Q: What does GGA-PBEsol give for RhPdAl2 (space group Fm-3m)?
A: The total magnetic moment per atom is 0.00 μ_B/atom.